r2SCAN predicts that Ba3Zn4 (Cmcm, orthorhombic) has a width of hyperbolic range of 0.00 eV and a mean interband ε2 from 800 to 2500 nm of 39.
r2SCAN predicts that Sc5ZrN6 (C2/m, monoclinic) has a width of hyperbolic range of 0.00 eV and a mean interband ε2 from 800 to 2500 nm of 0.15.
r2SCAN gives NdCo4B (P6/mmm, hexagonal) a width of hyperbolic range of 0.00 eV and a mean interband ε2 from 800 to 2500 nm of 46.
r2SCAN+rVV10 predicts that Sc2SbTe (R3m, rhombohedral) has a width of hyperbolic range of 0.23 eV and a mean interband ε2 from 800 to 2500 nm of 11.
r2SCAN gives Ni4InSb (Cmcm, orthorhombic) a width of hyperbolic range of 0.00 eV and a mean interband ε2 from 800 to 2500 nm of 53.
r2SCAN predicts that ZnGa3Al4 (Imm2) has a width of hyperbolic range of 0.00 eV and a mean interband ε2 from 800 to 2500 nm of 100.
r2SCAN predicts that SrZn3 (Cmcm, orthorhombic) has a width of hyperbolic range of 0.00 eV and a mean interband ε2 from 800 to 2500 nm of 31.
r2SCAN predicts that Nb3W2Mo2 (P-1) has a width of hyperbolic range of 0.00 eV and a mean interband ε2 from 800 to 2500 nm of 39.
r2SCAN predicts that AgAu2Sn6 (C2/m) has a width of hyperbolic range of 0.00 eV and a mean interband ε2 from 800 to 2500 nm of 62.
r2SCAN predicts that SrLaY2Ru (P4/mmm, tetragonal) has a width of hyperbolic range of 0.00 eV and a mean interband ε2 from 800 to 2500 nm of 31.
r2SCAN predicts that Ti2Nb8Rh (C2/m, monoclinic) has a width of hyperbolic range of 0.00 eV and a mean interband ε2 from 800 to 2500 nm of 67.
r2SCAN gives Ca3LaMg8 (R3m, rhombohedral) a width of hyperbolic range of 0.00 eV and a mean interband ε2 from 800 to 2500 nm of 50.